Computed values

formula, space group, method, mean Bi NN distance [angstrom], mean Sc NN distance [angstrom]
Ba2ScBiO2Te3, Cm, r²SCAN, 2.133, 1.871